First-principles data

At the r2SCAN with spin–orbit coupling level, Zr3Fe3N [Fd-3m, no. 227] shows a Zr orbital moment for magnetization along the a axis of -0.010 μ_B.